Calculated properties

[rev-vdW-DF2] PtSSe (Se-Pt-S from the bottom) on ZrS2 bilayer in AbC BcA stacking, stacking listed bottom to top, anions in uppercase, layers strained to a common in-plane lattice constant (remark: not checked against measurements; sensitive to the choice of valence shells): energy relative to AbC AbC stacking = 25.70 meV per unit cell, interlayer spacing between the facing atomic planes = 3.067 Å
[optB86b-vdW] ZrSSe/SnSe2 heterobilayer (ZrSSe on top, ordered Se-Zr-S from the bottom) at the midpoint between the AbC AbC and AbC BcA stackings, stacking listed bottom to top, anions in uppercase, layers strained to a common in-plane lattice constant (remark: not checked against measurements; sensitive to the choice of valence shells): energy relative to AbC AbC stacking = 25.40 meV per unit cell, interlayer spacing between the facing atomic planes = 3.134 Å